DFT results

Crystal & Case & Theory & Remark & Core-level C 1s binding energy (from the vacuum level of the adsorbate-free surface, calibrated to one measured line) [eV] \\
\hline
bare β-Si3N4(0001) & C atom (bonded to 2 H, C and Al; one of 2 alike) of intact adsorbed AlEt3, coverage 0.67 per nm² & r²SCAN ΔSCF on r²SCAN+rVV10 geometries & its lab check passed, but had no case like this; the surface is metastable, as it has a lower form; at best metastable, as a reacted form is lower & 289.51 \\
pristine am-Al2O3 surface & C atom (bonded to H and 2 C; C-C 1.39 Å) of intact adsorbed pyridine, adsorbed at an areal density of 0.90/nm² & PBEsol ΔSCF on r²SCAN+rVV10 geometries & one small patch, and a learned potential made the glass; a bond of the surface opens; less sure, as electrons probably drifted into a level that the hole pulls down & 292.33 \\
(-111) face of monoclinic-phase HfO2 hydroxylated to 2.3 terminal and 2.3 bridging OH nm⁻² with 2.3 coadsorbed H2O nm⁻² & C atom (in C5H7O2; bonded to 3 H and C; C-C 1.50 Å) of reacted acetylacetone (enol) (split into C5H7O2 (on Hf) and H (on O)), adsorbed at an areal density of 0.76/nm² & HSE06 ΔSCF on r²SCAN+rVV10 geometries & its lab check passed, but had no case like this; other products may be lower & 290.41 \\
α-cristobalite SiO2(101) with 4.9 single silanols per nm² & C atom (in C8H21HfN2S; bonded to 3 H and C; one of 4 alike) of the adsorbed product of the step O-Hf(NEt2)3* + H2S → O-Hf(NEt2)2(SH)* + HNEt2 (earlier: Hf(NEt2)4 binds at O-H and loses NEt2 as HNEt2), coverage 0.61 per nm² & HSE06 ΔSCF on r²SCAN+rVV10 geometries & its lab check passed, but had no case like this; the product may have lower forms & 289.84 \\
hydroxylated (0001) surface of wurtzite ZnO with 5.6 bridging OH groups per nm² & C atom (in CH3O; bonded to 3 H and O) of the adsorbed product of the step OH* + MeOH → OMe* + H2O, adsorbed at an areal density of 0.92/nm² & r²SCAN ΔSCF on r²SCAN+rVV10 geometries & the slab has an unscreened polarization field; the slab's own field lowers the top's lines by roughly 0.2 eV against the substrate's; the product may have lower forms & 289.82 \\